First-principles data

Calculations on TlAcTe2 (Fm-3m) with r2SCAN+rVV10 yield a density of 8.60 g/cm³, an energy above competing phases of 85 meV/atom and a cohesive energy of 4.07 eV/atom.
With r2SCAN+rVV10, we obtain for BaCa4Te5 (R-3m) a density of 4.56 g/cm³, an energy above competing phases of 19 meV/atom and a cohesive energy of 4.31 eV/atom.
With PBE, we obtain for KCu2Se2 (I4/mmm) a density of 4.87 g/cm³, an energy above competing phases of -29 meV/atom, a cohesive energy of 3.17 eV/atom and a states at Fermi level of 0.57 per eV per atom.
Calculations on Ni3Al2Si (P212121) with r2SCAN yield a density of 6.15 g/cm³, an energy above competing phases of 2 meV/atom, a cohesive energy of 4.91 eV/atom and a states at Fermi level of 0.34 per eV per atom.